Relaxed structures from a DFT study of interstitial O at the P core of the 30° Shockley partial in InP (F-43m)

They can include metastable forms and reference structures, such as a clean host or a free molecule. Learned potentials proposed many of the starting structures, and made any amorphous part.

The defect in the perfect supercell (In288OP288), relaxed in r2SCAN:
577
Lattice="21.7031 -20.4618 0 21.7031 20.4618 0 0 0 16.707" pbc="T T T"
P 21.703 -17.903 0
In 24.115 -17.05 0
P 16.879 -14.498 -0.001
P 24.116 -14.493 -0.001
In 19.291 -13.643 -0.001
In 26.527 -13.639 -0.001
P 12.057 -11.086 -0.001
P 19.292 -11.085 -0.001
P 26.529 -11.081 -0.001
In 14.468 -10.233 -0.001
In 21.703 -10.232 -0.002
In 28.941 -10.227 -0.001
P 14.468 -7.675 -0.001
In 9.646 -6.82 0
In 16.879 -6.822 -0.002
In 31.361 -6.815 -0.002
P 9.646 -4.262 0
P 31.383 -4.258 0.003
In 4.827 -3.407 0.001
In 12.057 -3.41 -0.001
P 12.057 -0.852 -0.001
P 33.768 -0.887 0.003
P 4.824 -0.85 0.001
In -0.002 0.001 0
In 7.235 0.002 0
In 36.17 -0.013 -0.001
P 7.235 2.56 -0.001
P 14.468 2.557 -0.001
In 9.646 3.412 -0.001
In 16.88 3.407 -0.001
In 38.581 3.406 -0.001
P 9.646 5.97 -0.001
P 16.881 5.963 0.002
P 24.114 5.968 0
In 12.057 6.824 -0.001
In 19.292 6.819 0.002
P 19.293 9.376 0.007
P 26.526 9.38 0.001
In 14.48 10.205 0.025
In 21.704 10.231 0.005
In 28.937 10.234 0
P 21.706 12.789 0.008
P 28.938 12.791 0.002
In 16.901 13.627 0.03
In 24.117 13.643 0.004
P 24.12 16.201 0.004
In 19.321 17.05 0.026
P 38.625 -4.277 0.056
P 14.496 12.756 0.054
In 33.799 -3.438 0.267
In 20.497 -17.052 2.089
P 20.498 -14.495 2.088
P 27.733 -14.492 2.087
In 15.674 -13.643 2.087
In 22.909 -13.641 2.087
P 15.674 -11.085 2.087
P 22.91 -11.084 2.087
P 30.146 -11.082 2.088
In 10.851 -10.231 2.087
In 18.086 -10.233 2.087
In 25.321 -10.23 2.086
P 10.851 -7.673 2.088
P 18.086 -7.675 2.087
P 25.322 -7.673 2.085
P 32.561 -7.675 2.091
In 34.981 -6.852 2.136
In 13.263 -6.822 2.087
In 20.497 -6.822 2.085
In 27.735 -6.821 2.083
P 6.031 -4.259 2.09
P 13.261 -4.264 2.087
P 20.496 -4.265 2.083
P 27.73 -4.263 2.08
In 8.443 -3.408 2.088
In 15.671 -3.412 2.085
In 22.908 -3.411 2.079
In 30.141 -3.413 2.071
In 37.413 -3.413 2.137
P 1.207 -0.851 2.089
P 8.441 -0.851 2.088
P 15.672 -0.854 2.086
P 22.907 -0.853 2.082
P 30.144 -0.854 2.077
P 37.382 -0.858 2.091
In 3.618 0.003 2.089
In 10.852 0.001 2.087
In 18.084 -0.002 2.084
In 25.318 0 2.077
In 32.556 0.002 2.071
In 39.792 -0.002 2.091
P 3.618 2.56 2.088
P 10.851 2.558 2.088
P 18.085 2.554 2.087
P 25.319 2.558 2.082
P 32.554 2.559 2.081
P 39.789 2.556 2.089
In 6.029 3.412 2.088
In 13.263 3.41 2.087
In 20.495 3.409 2.085
In 27.73 3.412 2.078
In 34.967 3.407 2.084
P 13.263 5.967 2.088
P 20.497 5.967 2.09
P 27.73 5.97 2.084
P 34.966 5.966 2.086
In 8.441 6.822 2.088
In 15.68 6.804 2.097
In 22.907 6.822 2.087
In 30.142 6.821 2.081
P 15.686 9.357 2.11
P 22.91 9.379 2.092
P 30.143 9.379 2.086
In 10.855 10.229 2.09
In 18.093 10.22 2.102
In 25.32 10.234 2.089
P 18.103 12.777 2.116
P 25.322 12.791 2.092
In 20.51 13.639 2.103
In 27.732 13.646 2.089
P 20.521 16.196 2.111
In 22.926 17.054 2.099
P 35.022 -4.302 2.287
P 21.704 -17.904 4.177
In 24.116 -17.05 4.177
P 16.88 -14.496 4.176
P 24.115 -14.493 4.176
In 19.291 -13.643 4.176
In 26.527 -13.64 4.176
P 12.057 -11.083 4.175
P 19.291 -11.085 4.175
P 26.527 -11.082 4.175
In 14.468 -10.232 4.175
In 21.703 -10.232 4.175
In 28.939 -10.229 4.175
P 14.468 -7.674 4.176
P 21.702 -7.675 4.173
P 28.939 -7.671 4.174
In 9.647 -6.818 4.176
In 16.879 -6.822 4.174
In 24.113 -6.821 4.171
In 31.352 -6.819 4.176
P 9.647 -4.261 4.177
P 16.875 -4.265 4.173
P 24.109 -4.263 4.168
P 31.342 -4.26 4.171
P 38.614 -4.272 4.217
In 4.832 -3.408 4.181
In 12.058 -3.41 4.176
In 19.285 -3.412 4.168
In 26.519 -3.408 4.163
P 4.825 -0.85 4.177
P 12.057 -0.853 4.176
P 19.288 -0.855 4.172
P 26.521 -0.85 4.166
P 41 -0.854 4.18
P 33.755 -0.847 4.171
In 0.004 0.001 4.179
In 7.236 0.002 4.177
In 14.468 -0.002 4.175
In 21.698 0 4.168
In 28.932 0.003 4.16
In 36.171 -0.003 4.176
P 7.235 2.559 4.176
P 14.469 2.556 4.176
P 21.7 2.557 4.173
P 28.933 2.561 4.167
P 36.17 2.555 4.175
In 9.646 3.411 4.176
In 16.882 3.401 4.179
In 24.11 3.413 4.168
In 31.344 3.416 4.164
In 38.582 3.408 4.176
P 9.646 5.968 4.176
P 16.885 5.957 4.185
P 24.113 5.97 4.174
P 31.346 5.973 4.17
In 12.059 6.818 4.178
In 19.295 6.814 4.182
In 26.523 6.825 4.17
In 33.759 6.821 4.173
P 12.061 9.375 4.179
P 19.299 9.371 4.19
P 26.526 9.382 4.176
In 14.479 10.21 4.196
In 21.708 10.228 4.184
In 28.935 10.239 4.171
P 14.488 12.763 4.217
P 21.713 12.785 4.19
P 28.938 12.795 4.176
In 16.893 13.633 4.2
In 24.122 13.642 4.184
P 24.127 16.199 4.187
In 19.315 17.05 4.197
In 33.746 -3.4 4.274
In 22.888 -3.41 6.248
In 30.125 -3.404 6.246
In 25.308 0.006 6.248
In 32.543 0.014 6.246
In 27.721 3.42 6.249
In 30.135 6.84 6.25
In 20.498 -17.052 6.265
P 20.497 -14.495 6.264
P 27.732 -14.493 6.264
In 15.674 -13.642 6.263
In 22.909 -13.642 6.264
P 15.673 -11.084 6.264
P 22.908 -11.084 6.263
P 30.144 -11.083 6.264
In 10.852 -10.227 6.263
In 18.085 -10.233 6.263
In 25.319 -10.231 6.263
P 10.852 -7.67 6.265
P 18.083 -7.675 6.263
P 25.317 -7.674 6.261
P 32.556 -7.674 6.265
In 13.264 -6.82 6.264
In 20.494 -6.824 6.261
In 27.727 -6.819 6.259
In 34.97 -6.834 6.289
P 6.035 -4.261 6.269
P 13.263 -4.262 6.264
P 20.483 -4.266 6.257
P 27.717 -4.261 6.254
P 34.984 -4.276 6.309
In 8.445 -3.409 6.267
In 15.674 -3.411 6.263
In 37.392 -3.41 6.29
P 1.21 -0.852 6.267
P 8.441 -0.851 6.265
P 15.674 -0.854 6.264
P 22.9 -0.853 6.256
P 37.379 -0.853 6.266
P 30.133 -0.846 6.25
In 3.621 0.002 6.266
In 10.852 0 6.265
In 18.086 -0.005 6.263
In 39.791 -0.001 6.267
P 3.618 2.559 6.265
P 10.852 2.558 6.265
P 18.088 2.551 6.267
P 25.313 2.562 6.256
P 32.547 2.571 6.255
P 39.789 2.557 6.265
In 6.03 3.412 6.265
In 13.264 3.407 6.265
In 20.498 3.407 6.265
In 34.962 3.414 6.26
P 13.265 5.964 6.266
P 20.5 5.964 6.27
P 27.728 5.976 6.258
P 34.965 5.971 6.262
In 8.441 6.821 6.264
In 15.679 6.808 6.273
In 22.911 6.819 6.266
P 15.684 9.364 6.283
P 22.913 9.376 6.272
P 30.14 9.393 6.26
In 10.853 10.229 6.266
In 18.093 10.224 6.278
In 25.323 10.231 6.268
P 18.097 12.781 6.287
P 25.325 12.789 6.272
In 20.507 13.638 6.279
In 27.736 13.643 6.268
P 20.515 16.195 6.284
In 22.922 17.052 6.275
P 28.933 -7.671 8.348
In 24.108 -6.824 8.348
In 31.342 -6.814 8.344
P 24.079 -4.267 8.337
P 31.334 -4.255 8.333
In 26.476 -3.404 8.318
In 33.751 -3.404 8.34
P 26.507 -0.847 8.336
P 33.747 -0.842 8.333
In 21.701 -0.002 8.349
In 28.913 0.017 8.326
In 36.163 0.004 8.345
P 28.925 2.573 8.337
P 36.168 2.561 8.349
In 31.325 3.455 8.319
P 31.34 6.003 8.339
In 33.761 6.828 8.349
P 21.704 -17.904 8.354
In 24.115 -17.051 8.353
P 16.879 -14.495 8.352
P 24.115 -14.494 8.353
In 19.29 -13.643 8.352
In 26.526 -13.641 8.352
P 12.058 -11.078 8.352
P 19.29 -11.086 8.352
P 26.525 -11.083 8.351
In 14.47 -10.229 8.352
In 21.701 -10.234 8.351
In 28.937 -10.23 8.351
P 14.469 -7.672 8.353
P 21.698 -7.677 8.35
In 9.648 -6.819 8.355
In 16.88 -6.821 8.352
P 9.648 -4.262 8.355
P 16.879 -4.264 8.352
P 38.595 -4.267 8.376
In 4.83 -3.408 8.357
In 12.059 -3.41 8.354
In 19.29 -3.413 8.352
P 4.825 -0.851 8.355
P 12.057 -0.853 8.353
P 19.291 -0.856 8.352
P 40.999 -0.854 8.354
In 0.004 0 8.355
In 7.236 0.002 8.354
In 14.469 -0.002 8.353
P 7.235 2.559 8.353
P 14.469 2.556 8.354
P 21.703 2.555 8.353
In 9.646 3.411 8.353
In 16.882 3.403 8.355
In 24.114 3.41 8.351
In 38.582 3.41 8.352
P 9.646 5.968 8.353
P 16.885 5.959 8.36
P 24.116 5.967 8.355
In 12.059 6.818 8.354
In 19.295 6.816 8.359
In 26.526 6.823 8.352
P 12.06 9.375 8.353
P 19.298 9.373 8.365
P 26.528 9.38 8.356
In 14.475 10.222 8.365
In 21.708 10.228 8.361
In 28.939 10.234 8.355
P 14.477 12.779 8.376
P 21.71 12.785 8.366
P 28.94 12.791 8.357
In 16.888 13.636 8.372
In 24.12 13.641 8.36
P 24.124 16.199 8.362
In 19.302 17.05 8.366
In 20.497 -17.052 10.442
P 20.496 -14.495 10.441
P 27.731 -14.493 10.441
In 15.675 -13.638 10.44
In 22.908 -13.643 10.441
P 15.675 -11.081 10.441
P 22.906 -11.086 10.44
P 30.141 -11.084 10.44
In 10.852 -10.229 10.442
In 18.087 -10.231 10.441
In 25.317 -10.234 10.44
P 10.853 -7.672 10.443
P 18.085 -7.674 10.441
P 25.312 -7.677 10.437
P 32.548 -7.679 10.428
In 13.264 -6.821 10.442
In 20.497 -6.822 10.441
In 27.722 -6.825 10.435
P 6.033 -4.261 10.446
P 13.263 -4.263 10.442
P 20.494 -4.265 10.441
P 27.651 -4.268 10.406
P 34.992 -4.281 10.398
In 8.443 -3.409 10.443
In 15.674 -3.411 10.441
In 22.905 -3.411 10.441
In 30.029 -3.396 10.358
P 1.207 -0.852 10.444
P 8.441 -0.851 10.442
P 15.674 -0.854 10.441
P 22.905 -0.854 10.438
P 30.119 -0.836 10.406
P 37.381 -0.845 10.429
In 3.618 0.001 10.443
In 10.852 0.001 10.441
In 18.086 -0.004 10.441
In 25.316 0 10.435
In 39.796 0.002 10.441
In 32.503 0.103 10.358
P 3.617 2.559 10.442
P 10.852 2.558 10.441
P 18.087 2.553 10.444
P 25.32 2.558 10.438
P 32.532 2.635 10.407
P 39.788 2.559 10.441
In 6.029 3.411 10.441
In 13.264 3.409 10.442
In 20.498 3.407 10.442
In 27.73 3.414 10.436
In 34.966 3.42 10.436
P 13.264 5.967 10.443
P 20.5 5.965 10.446
P 27.731 5.971 10.441
P 34.966 5.977 10.439
In 8.44 6.821 10.441
In 15.677 6.814 10.446
In 22.91 6.819 10.444
In 30.142 6.825 10.444
P 22.912 9.377 10.449
P 30.143 9.382 10.444
In 10.851 10.224 10.44
In 25.323 10.231 10.445
P 25.324 12.789 10.448
In 27.734 13.643 10.445
In 22.916 17.052 10.448
In 34.958 -6.845 10.459
In 37.397 -3.395 10.46
P 15.68 9.37 10.452
In 18.09 10.228 10.452
P 18.091 12.785 10.46
In 20.502 13.639 10.452
P 20.507 16.197 10.453
In 33.492 -3.22 12.107
P 31.215 -4.263 12.423
P 33.715 -0.726 12.423
P 21.703 -17.904 12.53
In 24.114 -17.051 12.53
P 16.88 -14.493 12.529
P 24.114 -14.494 12.53
In 19.292 -13.642 12.53
In 26.526 -13.641 12.529
P 12.057 -11.083 12.531
P 19.292 -11.084 12.53
P 26.524 -11.084 12.528
In 14.469 -10.232 12.53
In 21.703 -10.232 12.53
In 28.935 -10.229 12.528
P 14.469 -7.674 12.53
P 21.703 -7.675 12.529
P 28.935 -7.672 12.524
In 9.647 -6.819 12.531
In 16.88 -6.822 12.53
In 24.114 -6.821 12.529
In 31.348 -6.817 12.509
P 9.648 -4.262 12.531
P 16.878 -4.265 12.529
P 24.113 -4.263 12.53
In 4.826 -3.408 12.533
In 12.058 -3.41 12.53
In 19.289 -3.413 12.529
In 26.525 -3.41 12.537
P 4.824 -0.851 12.532
P 12.057 -0.852 12.53
P 19.291 -0.856 12.529
P 26.524 -0.853 12.523
P 40.994 -0.853 12.532
In 0 0 12.532
In 7.235 0.002 12.53
In 14.469 -0.001 12.529
In 21.702 -0.002 12.528
In 28.935 0.002 12.513
In 36.168 -0.001 12.51
P 7.235 2.559 12.53
P 14.469 2.557 12.53
P 21.703 2.556 12.53
P 28.936 2.559 12.524
P 36.169 2.559 12.525
In 9.646 3.412 12.53
In 16.881 3.407 12.531
In 24.114 3.41 12.527
In 31.348 3.411 12.538
In 38.581 3.412 12.53
P 9.646 5.969 12.53
P 16.882 5.964 12.535
P 24.115 5.967 12.531
P 31.348 5.97 12.532
In 12.057 6.821 12.531
In 19.293 6.818 12.534
In 26.526 6.822 12.53
In 33.76 6.821 12.531
P 12.058 9.379 12.531
P 19.294 9.376 12.54
P 26.527 9.379 12.533
In 14.472 10.226 12.537
In 21.705 10.23 12.536
In 28.938 10.234 12.532
P 14.468 12.783 12.549
P 21.706 12.788 12.541
P 28.939 12.791 12.533
In 16.879 13.642 12.544
In 24.117 13.642 12.536
P 24.119 16.199 12.536
In 19.297 17.05 12.538
P 38.588 -4.261 12.55
O 34.026 -3.594 14.049
In 20.496 -17.052 14.618
P 20.498 -14.494 14.618
P 27.732 -14.492 14.618
In 15.673 -13.645 14.618
In 22.909 -13.641 14.618
P 15.674 -11.086 14.618
P 22.911 -11.083 14.617
P 30.144 -11.081 14.616
In 10.852 -10.23 14.619
In 18.085 -10.233 14.618
In 25.322 -10.229 14.617
In 32.553 -10.219 14.614
P 10.852 -7.673 14.619
P 18.085 -7.676 14.618
P 25.325 -7.671 14.616
P 32.557 -7.659 14.606
In 13.263 -6.821 14.618
In 20.497 -6.823 14.617
In 27.737 -6.815 14.617
P 6.031 -4.261 14.621
P 13.263 -4.263 14.618
P 20.495 -4.265 14.617
P 27.761 -4.258 14.615
In 8.442 -3.409 14.619
In 15.673 -3.411 14.617
In 22.905 -3.412 14.616
In 30.19 -3.403 14.604
P 1.206 -0.852 14.621
P 8.441 -0.851 14.619
P 15.674 -0.854 14.617
P 22.908 -0.854 14.615
P 30.142 -0.852 14.604
P 37.366 -0.86 14.607
In 3.617 0.002 14.62
In 10.852 0.001 14.618
In 18.085 -0.003 14.617
In 25.32 0 14.612
In 32.563 -0.047 14.605
In 39.777 -0.002 14.615
P 32.559 2.529 14.616
P 3.617 2.559 14.619
P 10.851 2.559 14.618
P 18.087 2.554 14.618
P 25.32 2.558 14.615
P 39.788 2.557 14.617
In 6.029 3.412 14.618
In 13.263 3.411 14.618
In 20.497 3.409 14.617
In 27.731 3.41 14.613
In 34.962 3.403 14.618
P 13.263 5.968 14.619
P 20.498 5.966 14.621
P 27.732 5.968 14.617
P 34.965 5.962 14.617
In 8.441 6.823 14.618
In 15.676 6.818 14.622
In 22.909 6.82 14.619
In 30.142 6.824 14.618
P 15.676 9.375 14.628
P 22.91 9.378 14.624
P 30.143 9.381 14.62
In 18.087 10.23 14.627
In 25.321 10.232 14.621
P 18.087 12.788 14.632
P 25.323 12.79 14.623
In 20.499 13.642 14.628
In 27.733 13.644 14.621
P 20.501 16.199 14.629
In 22.912 17.052 14.624
In 34.994 -6.866 14.674
In 37.431 -3.422 14.676
P 35.067 -4.334 14.981
P 21.704 -7.674 16.705
P 28.947 -7.669 16.704
In 24.116 -6.821 16.703
P 16.878 -4.265 16.705
P 24.118 -4.263 16.7
In 19.289 -3.412 16.704
In 26.532 -3.413 16.693
P 19.291 -0.855 16.704
P 26.527 -0.854 16.698
P 40.992 -0.854 16.705
In 14.468 0 16.705
In 21.701 -0.001 16.702
In 28.939 -0.001 16.697
P 36.171 2.548 16.705
P 21.702 2.557 16.705
P 28.939 2.557 16.699
In 24.113 3.411 16.702
In 31.353 3.405 16.694
P 31.349 5.964 16.702
In 26.525 6.822 16.704
In 33.76 6.818 16.704
P 12.058 9.382 16.704
